An antimony substitutional on tellurium in Ga2S2Te (#109) (site fraction 1/8) was studied in DFT (r2SCAN), where its total spin magnetic moment of the cell equals 1 μB and its max. atomic spin moment ms equals 0.378 μB. Within hybrid DFT (HSE06), an aluminum substitutional on indium in Cr2InSe4 (#141) (site fraction 1/4) is found to have a total spin magnetic moment of the cell of 27.25 μB and a max. atomic spin moment ms of 3.420 μB.